Computed values

Q: What does HSE06 give for AgZrP2 (P4/nmm, #129)?
A: The computed band gap is 0.0 eV.

Task: estimate the SevenNet-0 (machine-learned potential) result for Co3Ni5 (Pmm2, #25) (remark: without LO-TO splitting).
Answer: top optical phonon 288 cm⁻¹